First-principles data

Crystal; Symmetry; Case; Method; Remark; Result; experiment
Li₂AlGaC₂; P4̄m2, #115; -; PET-OMAD-S (machine-learned potential); -; volume 9.9 Å³/atom; -
TiSSe; P3̄m1, #164; 2D sheet, 4 monolayers; PET-MAD-S 1.6 (machine-learned potential); doubtful: it includes the strain energy of another functional's geometry; cleavage energy -0.09 J/m2; -
Li₄NaAg₃S₄; P4̄3m, #215; -; PBE; -; mean electron mass 0.20 m_e; -
(100) NaMnP surface; P4/nmm, #129; 7.5 Å slab; LDA; -; calculated band gap 0.00 eV; -
MgO; Fm-3m; (110) surface, 7.4 Å film; r²SCAN; doubtful: it includes the strain energy of another functional's geometry; surface energy 2.53 J/m2; MgO (Fm-3m): surface energy = 1.2 J/m² (298 K)
Zr6MnTe2; P-62m; -; PBEsol; -; "density of states within about 0.4 eV of the Fermi level 0.865 states/eV per atom; spin polarisation near the Fermi level -8.08 %; largest spin moment on one atom 1.356 μB"; -
tsumoite (BiTe); -; Te_Bi⁰ center (site 3 of 3), 36-atom supercell, Bi-rich conditions; MACE-MPA-0+D3(BJ) (machine-learned potential); -; defect formation energy 0.14 eV; -
(110) ZrTaC₂ surface; P4/mmm, #123; 6.8 Å slab; PBE; -; work function 3.46 eV; -